At the rev-vdW-DF2 level, surface-bound C2 on silicon-terminated NiSi₂(111) shows a total net Bader charge summed over the adsorbate atoms of -1.60 e, a ΔΦ_ads at an area of 1.15 nm² per adsorbate of 0.12 eV and an upper end of the adsorbate's harmonic vibrational spectrum of 1758 cm⁻¹. According to rev-vdW-DF2, RhO(cod) adsorbed on Rh(211) (cod: 1,5-cyclooctadiene) has a total net Bader charge summed over the adsorbate atoms of -0.29 e, a ΔΦ_ads at an area of 1.78 nm² per adsorbate of -0.64 eV and an upper end of the adsorbate's harmonic vibrational spectrum of 3020 cm⁻¹. At the rev-vdW-DF2 level, Ti(N(CH3)2)2Cp adsorbed on Si-terminated C49-TiSi2(021) (axes a < c < b) (remark: some starts fell apart, so it may be short-lived) shows a total net Bader charge summed over the adsorbate atoms of -0.49 e, a ΔΦ_ads at an area of 1.9 nm² per adsorbate of -0.99 eV and an upper end of the adsorbate's harmonic vibrational spectrum of 3165 cm⁻¹. According to r²SCAN+rVV10, ZrCp(NMe2)3 adsorbed on β-Si3N4(0001) with 6.0 F and 6.0 NH per nm² (coverage 0.67 per nm², intact) has a q_ads (Bader, net) of 0.05 e and a change in vacuum level on adsorption of -0.10 eV. At the rev-vdW-DF2 level, O adatom on Ru(0001) already carrying 5.9 N atoms/nm² (lateral cell area: 1.02 nm²) shows a total net Bader charge summed over the adsorbate atoms of -0.78 e, a ΔWF on adsorption of 0.18 eV and an upper end of the adsorbate's harmonic vibrational spectrum of 510 cm⁻¹. At the rev-vdW-DF2 level, CN/Mo(110) shows a total net Bader charge summed over the adsorbate atoms of -1.36 e, a ΔΦ_ads at an area of 1.12 nm² per adsorbate of 0.07 eV and an upper end of the adsorbate's harmonic vibrational spectrum of 1318 cm⁻¹. According to r²SCAN+rVV10, BuSH adsorbed on bare RuO2(110) (molecularly adsorbed at 0.85 per nm²) (remark: the slab's magnetism is unchecked; the slab's magnetism is probably much exaggerated; at best metastable, as a reacted form is lower in r2SCAN+rVV10) has a q_ads (Bader, net) of 0.30 e, an adsorbate-induced work-function shift, Δφ of -1.03 eV and an adsorbate magnetic moment, Hirshfeld spin analysis, magnitude of 0.00 μ_B. According to r²SCAN+rVV10, methanol adsorbed on clean NiAl(110) (molecularly adsorbed at 1.08 per nm²) has a q_ads (Bader, net) of -0.10 e and an adsorbate-induced work-function shift, Δφ of -1.04 eV. At the rev-vdW-DF2 level, CH₃C(C)CH/Ni(111) shows a total net Bader charge summed over the adsorbate atoms of -0.68 e, a ΔΦ_ads at an area of 0.85 nm² per adsorbate of -0.71 eV and an upper end of the adsorbate's harmonic vibrational spectrum of 3026 cm⁻¹. According to r²SCAN+rVV10, the MoCl₅/Si(100) adsorption system, bare p(2×2) substrate with buckled dimers (molecularly adsorbed at 0.85 per nm²) (remark: at best metastable, as a reacted form is lower in r2SCAN+rVV10) has a q_ads (Bader, net) of -1.64 e, a change in vacuum level on adsorption of 0.13 eV and an adsorbate magnetic moment, Hirshfeld spin analysis, magnitude of 2.87 μ_B. At the rev-vdW-DF2 level, adsorbed Si atom on Ir(111) shows a total net Bader charge summed over the adsorbate atoms of 0.98 e, a ΔΦ_ads at an area of 1.03 nm² per adsorbate of -0.22 eV and an upper end of the adsorbate's harmonic vibrational spectrum of 340 cm⁻¹. According to r²SCAN+rVV10, VCl₄/α-cristobalite SiO₂(101), single-silanol density 4.9 nm⁻² (molecularly adsorbed at 0.61 per nm²) has a q_ads (Bader, net) of -0.04 e, a change in vacuum level on adsorption of 0.40 eV and an adsorbate magnetic moment, Hirshfeld spin analysis, magnitude of 0.99 μ_B. According to rev-vdW-DF2, IrCp adsorbed on Al/Ir-terminated IrAl(110) has a total net Bader charge summed over the adsorbate atoms of -0.78 e, a ΔΦ_ads at an area of 1.02 nm² per adsorbate of -0.88 eV and an upper end of the adsorbate's harmonic vibrational spectrum of 3163 cm⁻¹. According to r²SCAN+rVV10, ZnMe2 adsorbed on bare W(110) (molecularly adsorbed at 0.88 per nm²) (remark: at best metastable, as a reacted form is lower in r2SCAN+rVV10) has a q_ads (Bader, net) of -0.32 e and an adsorbate-induced work-function shift, Δφ of -0.47 eV. According to rev-vdW-DF2, CNH₂/Co(0001) has a total net Bader charge summed over the adsorbate atoms of -0.29 e, a ΔΦ_ads at an area of 0.85 nm² per adsorbate of -0.96 eV and an upper end of the adsorbate's harmonic vibrational spectrum of 3520 cm⁻¹. According to rev-vdW-DF2, ScCl₂ adsorbed on the ScSi (010) face terminated by scandium and silicon (c axis shortest, b axis longest) has a total net Bader charge summed over the adsorbate atoms of -0.42 e, a ΔΦ_ads at an area of 1.16 nm² per adsorbate of 0.54 eV and an upper end of the adsorbate's harmonic vibrational spectrum of 335 cm⁻¹.